Relaxed structures from a DFT study of interstitial O near the interface of amorphous Al2O3 on amorphous In3GaZn2O8

They can include metastable forms and reference structures, such as a clean host or a free molecule. Learned potentials proposed many of the starting structures, and made any amorphous part.

A periodic cell (Al52Ga10In30O159Zn20), relaxed in r2SCAN:
271
Lattice="11 0 0 0 11 0 0 0 26.1985" pbc="T T T"
O 7.553 9.475 0.243
In 8.25 3.509 0.343
In 2.583 3.759 0.644
O 5.614 7.149 0.56
O 0.011 10.463 0.611
Zn 3.486 0.39 0.749
Zn 6.89 0.189 0.879
O 9.307 5.162 0.985
Ga 5.751 5.268 1.027
O 5.972 3.186 1.133
In 3.556 7.507 1.069
O 1.401 7.764 1.126
In 9.399 9.191 1.111
O 3.877 5.244 1.395
In 0.054 6.193 1.566
O 9.154 2.296 1.742
Zn 10.989 2.698 1.703
O 3.237 9.745 1.745
O 3.282 2.093 1.906
Zn 1.299 9.669 1.867
O 1.076 4.212 2.239
O 9.437 7.535 2.433
O 5.798 0.132 2.474
O 0.827 1.068 2.59
O 8.764 10.567 2.638
O 6.54 5.653 2.734
Zn 8.457 5.726 2.679
In 5.32 2.157 2.804
O 3.959 7.314 3.143
Ga 10.323 0.229 3.37
Zn 4.118 5.24 3.408
Ga 2.333 1.636 3.498
Zn 8.829 2.779 3.58
In 4.283 9.548 3.558
O 0.224 9.557 3.605
O 0.565 6.643 3.683
O 7.126 2.013 3.956
O 9.463 4.559 4.005
O 4.691 3.578 4.194
Ga 10.154 7.851 4.172
O 6.134 8.96 4.217
In 7.261 10.732 4.209
O 3.52 0.452 4.29
In 0.666 4.54 4.341
Zn 2.346 7.211 4.298
O 9.982 1.518 4.611
In 6.416 6.931 4.57
O 2.668 5.375 4.837
O 1.759 2.692 4.901
O 8.533 7.188 5.042
O 2.954 8.805 5.222
Zn 1.174 9.589 5.341
In 6.293 2.919 5.648
O 6.848 5.04 5.676
O 8.767 10.173 5.679
O 10.838 8.203 5.933
O 6.297 0.531 5.998
Zn 4.275 0.548 6.068
In 8.953 5.037 6.069
In 3.137 3.974 6.221
O 0.103 4.915 6.319
O 5.158 6.98 6.28
In 9.168 1.065 6.491
Zn 1.174 1.656 6.519
O 4.487 2.431 6.611
O 8.127 2.988 6.744
In 8.852 8.447 6.919
O 1.19 10.719 6.864
Zn 0.38 6.643 7.063
In 3.889 8.304 7.139
Zn 5.87 5.532 7.327
O 10.611 2.035 7.52
O 4.278 10.345 7.631
O 2.113 2.897 7.741
O 9.356 6.465 7.672
O 1.794 7.803 7.869
In 6.419 10.785 8.008
O 4.173 4.765 8.077
O 7.147 8.769 8.087
Ga 0.93 9.51 8.201
O 8.351 0.58 8.392
In 3.984 2.576 8.704
O 10.177 9.182 8.805
O 5.94 1.745 8.893
In 7.781 2.791 8.854
O 6.83 4.841 8.909
In 0.375 3.055 9.111
Zn 8.63 5.623 9.264
O 4.354 8.079 9.275
O 9.438 3.874 9.712
Zn 2.299 7.514 9.816
O 1.786 9.689 9.84
In 3.92 10.146 9.879
O 3.222 1.12 10.012
In 6.563 8.233 10.035
In 4.843 5.202 10.057
In 9.264 0.071 10.17
O 6.035 10.293 10.228
Ga 10.176 8.059 10.347
O 10.82 1.381 10.399
O 1.84 3.74 10.398
O 8.517 7.214 10.433
O 0.55 6.912 10.62
Zn 1.454 0.455 10.677
O 4.639 3.25 10.717
Zn 5.959 1.606 10.907
O 7.95 1.664 10.875
O 3.211 6.297 11.053
O 6.031 6.477 11.173
O 9.863 9.52 11.527
Ga 3.006 2.723 11.558
In 9.263 2.917 11.845
In 1.44 5.297 11.855
O 3.714 9.52 12.006
Zn 7.902 6.331 12.134
O 2.088 1.277 12.331
In 4.488 7.467 12.288
O 10.855 3.989 12.436
O 7.967 4.486 12.597
O 6.261 8.596 12.594
O 5.277 1.239 12.678
O 2.896 4.049 12.848
Zn 5.496 10.356 12.76
O 10.009 1.379 13.31
Ga 9.912 8.942 13.297
O 8.688 7.541 13.485
Ga 0.83 1.411 13.621
In 2.437 9.43 13.63
O 0.608 8.333 13.723
O 0.923 5.621 14.043
O 3.401 7.49 13.991
Ga 5.866 2.037 14.199
O 5.676 3.882 14.237
Al 10.963 4.182 14.168
Al 7.528 4.172 14.277
Zn 3.844 4.474 14.352
O 7.679 2.373 14.476
In 7.113 8.482 14.543
O 6.314 10.415 14.645
O 1.286 10.9 14.568
O 0.92 2.838 14.77
O 9.391 9.89 14.819
O 9.44 4.448 15.039
Al 0.738 7.056 14.952
In 9.13 1.045 15.218
O 7.272 5.656 15.35
O 3.058 9.35 15.695
Al 3.634 7.603 15.837
O 5.218 1.537 15.92
O 4.031 5.728 15.891
O 10.193 7.209 15.856
O 5.612 7.639 15.907
Al 8.956 5.928 15.955
O 1.913 6.865 16.223
Al 6.117 0.025 16.263
O 2.981 3.486 16.307
Al 9.747 8.916 16.3
Al 1.806 10.473 16.253
Al 5.754 5.804 16.374
Al 1.218 2.599 16.541
O 8.062 8.418 16.599
O 10.374 2.013 16.717
Al 2.352 5.16 16.676
O 7.795 0.351 16.782
O 2.051 1.083 16.868
O 0.276 9.664 16.924
Al 4.506 2.818 16.967
O 0.612 4.295 17.043
O 5.705 4.135 17.224
Al 9.755 3.547 17.386
O 5.485 9.81 17.373
O 8.863 5.123 17.534
Al 6.522 8.241 17.464
O 8.014 2.835 17.813
O 3.856 7.721 17.836
O 6.592 6.371 17.95
Al 7.241 4.403 18.106
O 2.579 10.193 18.211
Al 7.877 1.179 18.341
Al 4.089 9.369 18.341
O 2.528 5.274 18.431
O 4.168 1.966 18.461
Al 2.499 1.066 18.706
O 1.396 2.54 18.743
Al 0.821 9.566 18.661
Al 2.705 6.935 18.915
Al 1.094 4.337 19.068
O 1.297 7.937 19.148
O 6.439 0.564 19.194
O 10.156 3.464 19.192
O 6.821 8.525 19.224
O 9.296 0.841 19.349
O 10.131 9.06 19.262
O 0.773 0.19 19.494
Al 10.847 1.819 19.493
O 0.03 5.701 19.517
Al 7.189 6.793 19.659
O 7.472 4.68 19.866
Al 10.628 7.405 19.904
Al 5.013 1.481 19.974
Al 9.402 5.004 19.971
O 8.893 6.77 19.996
O 4.538 9.33 20.125
Al 6.366 9.957 20.305
Al 9.45 10.318 20.26
O 3.296 0.815 20.424
O 3.471 6.751 20.491
O 1.866 4.224 20.847
O 5.931 6.36 20.849
O 5.857 2.79 20.952
O 7.951 10.212 21.089
O 0.405 1.886 21.222
Al 6.09 4.606 21.284
Al 4.843 7.74 21.267
Al 0.95 0.153 21.384
O 5.51 0.309 21.423
O 2.022 9.718 21.409
Al 2.955 5.442 21.543
Al 3.735 10.377 21.519
O 0.044 7.424 21.634
O 9.737 4.669 21.703
O 10.401 10.361 21.708
O 6.21 8.736 21.947
Al 1.358 3.048 22.067
O 4.345 4.534 22.189
Al 6.424 1.635 22.267
Al 1.665 8.132 22.301
Al 0.121 5.757 22.504
O 3.652 8.341 22.519
O 8.114 2.145 22.633
O 1.904 6.321 22.619
Al 7.589 9.522 22.674
Al 8.67 3.857 22.845
O 7.134 4.769 22.794
O 2.721 2.369 23.021
O 1.033 0.304 23.235
O 0.667 4.064 23.286
Al 10.592 10.049 23.442
O 3.899 10.886 23.357
Al 4.098 3.356 23.499
O 9.044 8.936 23.527
O 7.038 0.045 23.6
O 5.548 2.327 23.687
Al 2.521 0.815 23.905
O 0.792 8.711 23.858
O 10.139 5.921 24.005
O 5.066 6.48 23.971
Al 4.217 7.956 24.138
Al 8.395 1.304 24.225
Al 6.577 5.742 24.195
Al 5.372 10.807 24.355
O 9.212 3.441 24.511
Al 9.352 7.413 24.469
O 9.884 0.4 24.562
O 5.49 9.094 24.737
Al 10.85 4.15 24.828
O 7.633 7.071 24.803
O 3.978 3.386 25.287
O 1.742 6.119 25.252
O 2.985 8.232 25.337
Al 1.182 7.87 25.445
O 2.112 0.717 25.59
Al 5.644 2.554 25.601
O 6.573 4.601 25.555
Al 0.307 0.823 25.695
O 7.42 1.739 25.656
O 5.102 0.748 25.844
Al 6.603 8.184 25.772
O 0.328 2.633 25.902
O 10.322 7.84 25.877
O 0.971 5.101 25.974

A periodic cell (Al52Ga10In30O159Zn20, charge +1, net moment 1 μB), relaxed in r2SCAN:
271
Lattice="11 0 0 0 11 0 0 0 26.1985" pbc="T T T"
O 0.43 10.177 0.178
O 7.544 9.454 0.262
In 8.252 3.531 0.366
O 9.881 4.864 0.352
In 2.698 3.506 0.603
O 5.57 7.16 0.63
Zn 6.923 0.192 0.826
Zn 3.623 0.276 0.762
Ga 5.786 5.275 1.044
O 6.043 3.138 1.101
In 3.49 7.384 1.074
In 9.422 9.186 1.063
O 1.353 7.769 1.161
O 3.948 5.106 1.446
In 0.074 6.152 1.497
Zn 0.033 2.651 1.553
O 9.193 2.334 1.733
O 3.289 9.659 1.744
Zn 1.362 9.757 1.928
O 3.365 1.971 1.957
O 1.138 4.189 2.099
O 9.49 7.428 2.334
O 5.854 0.089 2.466
O 0.849 0.919 2.504
O 8.865 10.54 2.559
O 6.639 5.609 2.716
In 5.412 2.128 2.776
Zn 8.473 5.884 3.073
O 3.979 7.23 3.155
Ga 10.357 0.173 3.429
Zn 4.098 5.114 3.399
Ga 2.346 1.524 3.483
Zn 8.873 2.714 3.578
O 0.598 6.57 3.638
O 0.25 9.495 3.599
In 4.287 9.456 3.571
O 7.189 1.943 3.968
O 9.524 4.492 3.964
Ga 10.226 7.807 4.118
O 4.77 3.502 4.185
O 6.143 8.906 4.239
In 7.26 10.687 4.187
O 3.449 0.308 4.325
In 0.712 4.468 4.261
Zn 2.369 7.122 4.306
O 10.05 1.486 4.626
In 6.324 6.869 4.583
O 1.762 2.623 4.842
O 2.686 5.277 4.812
O 8.553 7.102 4.866
O 2.946 8.715 5.228
Zn 1.201 9.533 5.369
In 6.291 2.861 5.646
O 8.796 10.138 5.606
O 6.894 5.007 5.67
O 10.83 8.142 5.893
O 6.289 0.487 5.981
Zn 4.266 0.508 6.066
In 9.004 4.9 6.093
In 3.104 3.944 6.272
O 0.155 4.879 6.253
O 5.082 6.864 6.269
In 9.196 1.005 6.504
Zn 1.142 1.64 6.495
O 4.472 2.393 6.603
O 8.115 2.925 6.734
In 8.874 8.398 6.871
O 1.073 10.7 6.856
Zn 0.388 6.595 7.042
In 3.881 8.251 7.143
Zn 5.879 5.461 7.324
O 10.578 2.138 7.45
O 9.347 6.399 7.611
O 4.27 10.295 7.616
O 2.107 2.821 7.748
O 1.777 7.772 7.851
O 7.123 8.698 7.956
In 6.422 10.742 7.99
O 4.166 4.712 8.084
Ga 0.912 9.48 8.208
O 8.364 0.528 8.388
In 3.989 2.525 8.71
O 10.16 9.112 8.764
O 5.946 1.701 8.896
In 7.779 2.757 8.854
O 6.828 4.809 8.908
In 0.369 3.005 9.128
Zn 8.637 5.588 9.25
O 4.361 8.022 9.243
O 9.429 3.84 9.711
Zn 2.267 7.505 9.816
O 1.803 9.638 9.825
In 6.552 8.152 9.915
In 3.949 10.097 9.879
O 3.259 1.062 10.011
In 4.808 5.193 10.067
In 9.233 0.059 10.21
O 6.082 10.2 10.163
O 10.856 1.29 10.318
Ga 10.153 8.036 10.333
O 1.841 3.727 10.389
O 8.496 7.189 10.391
O 0.52 6.881 10.594
Zn 1.494 0.413 10.672
O 4.628 3.234 10.714
Zn 5.942 1.613 10.915
O 7.94 1.662 10.874
O 3.194 6.308 11.054
O 6.006 6.488 11.153
O 9.849 9.496 11.51
Ga 2.997 2.739 11.576
In 1.425 5.3 11.842
In 9.192 2.952 11.881
O 3.715 9.529 12.006
Zn 7.862 6.384 12.138
O 2.081 1.286 12.318
In 4.474 7.472 12.305
O 10.833 3.988 12.406
O 7.92 4.528 12.587
O 5.29 1.226 12.682
O 6.233 8.573 12.666
O 2.902 4.079 12.844
Zn 5.497 10.343 12.811
O 9.991 1.378 13.276
Ga 9.909 8.956 13.299
O 8.686 7.561 13.483
Ga 0.808 1.431 13.596
O 0.614 8.378 13.722
In 2.444 9.472 13.654
O 0.893 5.664 13.997
O 3.385 7.532 14.011
Al 10.938 4.224 14.134
Ga 5.872 2.051 14.197
O 5.662 3.895 14.245
Al 7.509 4.215 14.279
O 7.688 2.408 14.441
Zn 3.825 4.481 14.38
In 7.115 8.497 14.576
O 1.296 10.955 14.586
O 0.91 2.881 14.719
O 6.337 10.449 14.671
O 9.395 9.918 14.816
Al 0.738 7.085 14.938
O 9.42 4.503 14.995
In 9.121 1.071 15.207
O 7.26 5.701 15.351
O 3.036 9.386 15.731
O 10.191 7.25 15.845
O 5.228 1.568 15.921
O 4.027 5.764 15.91
Al 8.956 5.963 15.944
Al 3.617 7.634 15.86
O 5.599 7.679 15.938
O 1.897 6.878 16.221
Al 6.13 0.061 16.289
O 2.984 3.52 16.282
Al 9.749 8.954 16.304
Al 1.792 10.528 16.282
Al 5.748 5.848 16.39
Al 1.199 2.645 16.474
O 8.062 8.46 16.618
O 10.365 2.068 16.676
Al 2.353 5.189 16.706
O 7.813 0.394 16.795
O 2.01 1.149 16.904
Al 4.518 2.862 16.952
O 0.626 4.307 17.05
O 0.257 9.722 16.958
O 5.716 4.173 17.224
Al 9.765 3.575 17.415
O 5.475 9.851 17.394
O 8.874 5.158 17.525
Al 6.516 8.278 17.48
O 8.027 2.882 17.836
O 3.83 7.757 17.861
O 6.601 6.407 17.963
Al 7.247 4.454 18.11
O 2.564 10.268 18.233
Al 4.063 9.412 18.344
Al 7.906 1.226 18.352
O 4.176 2.019 18.448
O 2.526 5.308 18.463
Al 2.508 1.147 18.728
Al 0.813 9.636 18.696
O 1.416 2.596 18.867
Al 2.688 6.973 18.953
Al 1.089 4.387 19.112
O 6.455 0.613 19.178
O 10.172 3.514 19.216
O 1.31 8.015 19.182
O 6.803 8.559 19.235
O 10.145 9.124 19.329
O 9.318 0.916 19.389
O 0.018 5.773 19.469
O 0.768 0.234 19.593
Al 10.873 1.887 19.587
Al 7.189 6.834 19.68
O 7.477 4.747 19.872
Al 10.644 7.462 19.932
Al 5.037 1.548 19.953
Al 9.408 5.07 19.964
O 8.897 6.834 20.038
O 4.508 9.372 20.139
Al 6.369 10.003 20.282
Al 9.484 10.401 20.305
O 3.319 0.894 20.422
O 3.418 6.803 20.548
O 5.866 2.839 20.949
O 5.913 6.414 20.862
O 1.781 4.359 20.958
O 7.959 10.232 21.071
O 0.425 1.947 21.333
Al 6.089 4.655 21.286
Al 4.815 7.795 21.279
O 5.527 0.35 21.385
Al 0.958 0.236 21.477
Al 3.767 10.484 21.498
Al 2.931 5.526 21.649
O 0.125 7.437 21.65
O 2.049 9.846 21.576
O 9.765 4.692 21.676
O 10.404 10.482 21.794
O 6.174 8.792 21.962
Al 6.464 1.643 22.242
Al 1.33 3.151 22.177
O 4.36 4.602 22.195
Al 1.681 8.178 22.401
O 8.147 2.16 22.549
Al 0.12 5.771 22.542
O 3.631 8.304 22.581
Al 7.568 9.567 22.652
Al 8.688 3.885 22.804
O 7.138 4.802 22.809
O 1.905 6.351 22.819
O 2.769 2.472 23.027
O 3.954 10.93 23.329
O 0.59 4.115 23.402
O 1.035 0.462 23.51
Al 4.193 3.412 23.495
O 9.004 8.955 23.497
Al 10.48 10.077 23.492
O 7.032 0.061 23.573
O 5.621 2.354 23.66
Al 2.67 0.934 23.917
O 9.995 5.947 23.938
O 0.736 8.829 23.87
O 5.013 6.418 24.114
Al 8.493 1.48 24.215
Al 6.583 5.767 24.22
Al 4.132 7.889 24.204
Al 5.413 10.753 24.327
O 9.193 3.317 24.449
Al 9.285 7.445 24.44
O 9.845 0.408 24.619
O 7.578 7.139 24.804
O 5.392 9.063 24.792
Al 10.706 4.267 24.965
O 4.136 3.355 25.28
Al 0.533 0.827 25.376
O 2.837 8.149 25.361
O 1.026 5.69 25.487
O 2.367 0.906 25.627
Al 5.712 2.465 25.575
O 6.713 4.711 25.64
Al 1.035 8.466 25.62
O 7.462 1.745 25.652
O 2.29 5.372 25.696
O 5.191 0.688 25.83
O 0.498 2.656 25.82
O 10.245 7.889 25.848
Al 6.54 8.189 25.813

A periodic cell (Al52Ga10In30O159Zn20, charge +1, net moment 1 μB), relaxed in r2SCAN:
271
Lattice="11 0 0 0 11 0 0 0 26.1985" pbc="T T T"
In 8.176 3.446 0.231
O 0.298 9.998 0.224
O 7.541 9.361 0.27
O 5.454 7.136 0.595
In 2.588 3.612 0.668
Zn 6.923 0.093 0.828
Zn 3.575 0.202 0.793
O 5.892 3.098 0.948
Ga 5.716 5.28 1.048
In 9.418 9.037 1.103
O 9.336 4.869 1.226
In 3.394 7.374 1.153
O 1.25 7.661 1.175
O 3.849 5.118 1.432
In 0.183 5.877 1.506
Zn 0.147 2.246 1.625
O 9.249 2.453 1.726
O 3.241 9.557 1.785
O 3.29 1.903 1.941
Zn 1.301 9.711 1.966
O 1.073 3.849 2.319
O 5.828 0.061 2.423
O 9.466 7.354 2.371
O 8.86 10.562 2.507
O 0.845 0.687 2.654
In 5.358 2.093 2.702
O 6.533 5.585 2.737
Zn 8.454 5.644 2.803
O 3.936 7.161 3.195
Zn 4.123 5.103 3.44
Ga 2.353 1.456 3.526
Zn 8.886 2.712 3.599
O 0.591 6.402 3.644
O 0.203 9.328 3.63
In 4.255 9.37 3.614
Ga 10.26 10.962 3.662
O 7.175 1.937 3.874
O 4.762 3.442 4.132
O 9.458 4.465 4.097
Ga 10.207 7.63 4.114
In 7.234 10.679 4.131
O 6.155 8.88 4.199
O 3.53 0.267 4.326
In 0.666 4.321 4.374
Zn 2.325 7.023 4.356
O 10.064 1.505 4.604
In 6.409 6.843 4.589
O 2.677 5.193 4.846
O 1.801 2.506 4.937
O 8.541 7.107 4.986
O 2.93 8.637 5.241
Zn 1.174 9.414 5.385
O 8.938 10.177 5.441
In 6.308 2.854 5.584
O 6.86 4.969 5.679
O 10.85 8.021 5.898
O 6.377 0.481 5.969
Zn 4.324 0.503 6.062
In 8.975 4.931 6.132
In 3.096 3.887 6.312
O 5.13 6.878 6.265
O 0.157 4.799 6.359
In 9.179 1.035 6.481
Zn 1.196 1.532 6.57
O 4.524 2.382 6.61
O 8.115 2.922 6.737
In 8.91 8.384 6.822
O 1.124 10.608 6.85
Zn 0.4 6.529 7.114
In 3.896 8.226 7.144
Zn 5.861 5.442 7.325
O 10.615 2.035 7.492
O 4.314 10.277 7.598
O 9.364 6.39 7.661
O 2.138 2.757 7.798
O 1.797 7.733 7.881
O 7.179 8.713 7.913
In 6.447 10.738 7.996
O 4.162 4.701 8.102
Ga 0.936 9.441 8.233
O 8.384 0.516 8.369
In 4.03 2.51 8.728
O 10.178 9.111 8.769
O 5.971 1.685 8.917
In 7.789 2.758 8.853
O 6.832 4.807 8.916
In 0.382 3.002 9.13
O 4.4 8.003 9.231
Zn 8.643 5.577 9.281
O 9.443 3.831 9.717
Zn 2.273 7.497 9.837
O 1.835 9.625 9.84
In 6.581 8.13 9.863
In 3.984 10.079 9.873
O 3.3 1.038 10.014
In 4.812 5.206 10.076
O 6.117 10.169 10.148
In 9.268 0.07 10.19
O 10.89 1.294 10.345
Ga 10.155 8.041 10.341
O 1.836 3.747 10.407
O 8.502 7.192 10.402
O 0.52 6.886 10.613
Zn 1.536 0.42 10.672
O 4.638 3.243 10.725
Zn 5.966 1.625 10.928
O 7.965 1.669 10.87
O 3.205 6.323 11.072
O 6.017 6.505 11.155
O 9.854 9.508 11.508
Ga 3.005 2.772 11.588
In 9.204 2.969 11.891
In 1.424 5.319 11.863
O 3.743 9.548 12.002
Zn 7.86 6.419 12.159
O 2.105 1.312 12.322
In 4.497 7.492 12.313
O 10.827 4.026 12.44
O 7.942 4.559 12.602
O 5.309 1.242 12.683
O 6.248 8.585 12.697
Zn 5.513 10.358 12.817
O 2.909 4.108 12.854
O 10.004 1.403 13.275
Ga 9.921 8.983 13.299
O 8.706 7.583 13.501
Ga 0.823 1.466 13.592
In 2.452 9.505 13.637
O 0.625 8.403 13.713
O 0.912 5.686 14.036
O 3.387 7.572 14.005
Ga 5.891 2.08 14.19
O 5.674 3.925 14.241
Al 10.946 4.253 14.169
Al 7.514 4.249 14.289
O 7.705 2.443 14.44
Zn 3.839 4.512 14.384
In 7.144 8.547 14.588
O 1.291 10.976 14.567
O 0.916 2.901 14.732
O 6.359 10.5 14.671
O 9.396 9.946 14.815
Al 0.748 7.128 14.945
O 9.43 4.524 15.05
In 9.14 1.102 15.204
O 7.266 5.749 15.347
O 3.06 9.443 15.713
Al 3.632 7.694 15.848
O 5.243 1.621 15.916
O 4.036 5.823 15.896
Al 8.958 6.022 15.949
O 10.204 7.298 15.855
O 5.609 7.741 15.935
O 1.912 6.949 16.228
Al 6.141 0.116 16.284
O 2.998 3.577 16.264
Al 9.76 9.001 16.315
Al 1.806 10.572 16.261
Al 5.754 5.914 16.384
Al 1.212 2.685 16.496
O 8.073 8.505 16.633
O 10.371 2.103 16.684
Al 2.359 5.244 16.674
O 7.824 0.442 16.794
O 2.052 1.19 16.866
Al 4.533 2.924 16.933
O 0.271 9.779 16.946
O 0.629 4.371 17.009
O 5.721 4.242 17.212
Al 9.758 3.637 17.365
O 5.484 9.915 17.394
O 8.871 5.226 17.534
Al 6.514 8.339 17.484
O 8.02 2.947 17.816
O 3.844 7.828 17.854
O 6.596 6.478 17.962
Al 7.246 4.521 18.102
O 2.573 10.326 18.225
Al 7.912 1.292 18.338
Al 4.071 9.482 18.343
O 4.196 2.096 18.432
O 2.522 5.365 18.431
Al 2.528 1.201 18.701
Al 0.816 9.703 18.689
O 1.416 2.641 18.781
Al 2.668 7.036 18.899
Al 1.07 4.44 19.058
O 6.457 0.686 19.171
O 10.188 3.564 19.159
O 1.299 8.076 19.162
O 6.783 8.631 19.246
O 10.131 9.173 19.291
O 9.308 0.969 19.385
O 0.009 5.834 19.435
Al 10.88 1.923 19.541
O 0.771 0.278 19.591
Al 7.196 6.903 19.676
Al 5.058 1.649 19.944
O 7.465 4.834 19.858
Al 9.41 5.107 19.939
Al 10.636 7.516 19.908
O 8.899 6.886 20.05
O 4.505 9.49 20.148
Al 6.362 10.114 20.266
Al 9.492 10.448 20.28
O 3.344 0.996 20.396
O 3.399 6.887 20.499
O 5.905 2.953 20.917
O 1.781 4.4 20.872
O 5.931 6.524 20.884
O 7.964 10.242 21.059
Al 4.773 7.881 21.233
O 0.418 1.997 21.271
Al 6.103 4.755 21.271
O 5.577 0.497 21.417
Al 3.764 10.638 21.498
Al 0.967 0.306 21.564
O 9.807 4.646 21.61
Al 2.923 5.566 21.562
O 0.121 7.499 21.631
O 2.08 9.899 21.58
O 10.418 10.492 21.772
O 6.069 8.888 21.992
Al 1.381 3.168 22.078
O 4.382 4.693 22.087
Al 6.434 1.878 22.262
Al 1.68 8.207 22.361
Al 0.085 5.778 22.506
O 3.595 8.239 22.606
Al 7.532 9.533 22.598
O 8.13 2.227 22.748
O 7.164 4.829 22.827
O 1.869 6.339 22.771
O 2.838 2.595 22.918
Al 8.837 4.067 22.982
O 3.962 0.035 23.309
O 0.605 4.075 23.343
O 1.137 0.66 23.442
O 8.944 8.822 23.364
Al 10.368 9.882 23.384
Al 4.14 3.631 23.561
O 5.601 2.531 23.726
O 9.75 5.907 23.713
O 7.044 10.928 23.662
O 0.741 8.86 23.873
Al 2.771 1.159 24.037
O 4.925 6.293 24.108
Al 8.375 1.175 24.195
Al 6.618 5.702 24.25
Al 3.975 7.843 24.235
Al 5.363 10.613 24.276
Al 9.164 7.366 24.373
O 9.83 0.201 24.507
O 9.339 3.444 24.633
O 4.3 5.075 24.701
O 7.431 7.194 24.705
O 5.269 8.94 24.788
Al 0.082 3.759 24.975
Al 0.557 0.505 25.262
O 3.74 2.768 25.275
O 2.699 7.899 25.378
O 2.333 0.417 25.58
Al 5.528 2.255 25.559
Al 0.927 8.355 25.639
O 7.45 1.622 25.659
O 5.19 0.496 25.812
O 6.824 4.88 25.759
O 10.17 7.73 25.756
Al 6.467 8.167 25.841
O 0.437 2.213 25.858
O 1.02 4.839 26.019
